Task: estimate the PBE result for L12 TiZn$_{3}$ [Pm$\bar{3}$m].
Answer: DOS near E$_{F}$ (about ±0.2 eV) 0.817 states/eV per atom, mean magnitude of the group velocity on the Fermi surface 3.472 10⁵ m/s, Voigt–Reuss–Hill shear modulus 43.18 GPa, Young's modulus E in the Hill approximation 113.2 GPa, elastic constant C$_{11}$ 124.7 GPa and elastic constant C$_{12}$ 86.96 GPa

Q: What does PBE give for Ti$_{2}$CuAl$_{3}$ [Cm] (-1.5% biaxial strain in the (010) plane)?
A: The DOS near E$_{F}$ (about ±0.2 eV) is 0.736 states/eV per atom.

Q: What does PBE give for MoHfC$_{2}$ [P$\bar{3}$m1] (on the lattice of MoCrC2)?
A: The DOS near E$_{F}$ (about ±0.2 eV) is 0.624 states/eV per atom and the mean magnitude of the group velocity on the Fermi surface is 3.480 10⁵ m/s.

Task: estimate the SCAN result for L11 PtCu [R$\bar{3}$m] (+1% biaxial strain in the (0001) plane) (remark: doubtful).
Answer: DOS near E$_{F}$ (about ±0.2 eV) 0.407 states/eV per atom

Q: What does PBE give for CoCuAl2 [R3m] (+3% biaxial strain in the (10-10) plane)?
A: The DOS near E$_{F}$ (about ±0.2 eV) is 0.765 states/eV per atom, the mean magnitude of the group velocity on the Fermi surface is 3.123 10⁵ m/s, the spin polarization ratio near the Fermi energy is -46.52 %, the max. atomic spin moment m$_{s}$ is 1.148 Bohr magnetons, the strain energy E$_{s}$ is 11.31 meV/atom and the average of the two in-plane principal stresses (tension taken as positive) is 4.380 GPa.

Task: estimate the r2SCAN result for TaNb$_{4}$N$_{5}$ [Cm].
Answer: DOS near E$_{F}$ (about ±0.2 eV) 0.072 states/eV per atom

Q: What does PBE give for rock-salt NbC [Fm-3m] (-2.4% biaxial strain in the (001) plane, other dimensions held)?
A: The DOS near E$_{F}$ (about ±0.2 eV) is 0.341 states/eV per atom and the mean magnitude of the group velocity on the Fermi surface is 8.505 10⁵ m/s.

Task: estimate the LDA result for Hf2MoS3Te3 [Cm].
Answer: DOS near E$_{F}$ (about ±0.2 eV) 0.590 states/eV per atom

Q: What does LDA give for CuIn [Pm-3m]?
A: The DOS near E$_{F}$ (about ±0.2 eV) is 0.408 states/eV per atom.

Task: estimate the SCAN result for Ta2HfN3 [P-6] (on the lattice of Ta2NbN3).
Answer: DOS near E$_{F}$ (about ±0.2 eV) 0.214 states/eV per atom

Task: estimate the PBEsol result for LaPd$_{2}$Ge$_{2}$ [I4/mmm].
Answer: DOS near E$_{F}$ (about ±0.2 eV) 0.556 states/eV per atom

Q: What does BLYP give for Ta6CN2 [P312] (+1.6% biaxial strain in the (10-10) plane)?
A: The DOS near E$_{F}$ (about ±0.2 eV) is 0.310 states/eV per atom, the strain energy E$_{s}$ is 10.39 meV/atom and the average of the two in-plane principal stresses (tension taken as positive) is 7.010 GPa.

Task: estimate the vdW-DF2 result for PtHg$_{2}$ [P4/mmm] (+1.5% uniaxial strain along [110]).
Answer: DOS near E$_{F}$ (about ±0.2 eV) 0.307 states/eV per atom, mean magnitude of the group velocity on the Fermi surface 9.932 10⁵ m/s, strain energy E$_{s}$ 0.613 meV/atom and uniaxial stress σ (positive in tension) 0.420 GPa

Task: estimate the PBEsol result for MnCuB8 [C2/m] (at 1.5 GPa).
Answer: DOS near E$_{F}$ (about ±0.2 eV) 0.289 states/eV per atom, spin polarization ratio near the Fermi energy 2.84 % and max. atomic spin moment m$_{s}$ 0.525 Bohr magnetons

Q: What does r2SCAN give for MoN [P6$_{3}$/mmc] (-0.8% biaxial strain in the (0001) plane)?
A: The DOS near E$_{F}$ (about ±0.2 eV) is 0.359 states/eV per atom, the strain energy E$_{s}$ is 2.878 meV/atom and the average of the two in-plane principal stresses (tension taken as positive) is -5.937 GPa.

Task: estimate the PBEsol result for A15 Mo3Al [Pm-3n] (-1.2% biaxial strain in the (001) plane).
Answer: DOS near E$_{F}$ (about ±0.2 eV) 0.408 states/eV per atom, strain energy E$_{s}$ 7.380 meV/atom and average of the two in-plane principal stresses (tension taken as positive) -6.556 GPa